When an O vacancy in amorphous InGaZnO4 of low density (5.24 g/cm³) (32 sampled sites that can trap electrons, Fermi level at the conduction band minimum) is calculated with DD-PBE0 (remark: a learned potential made the glass; not checked against measurements), the share of sites most stable in charge state +2 is 6 %.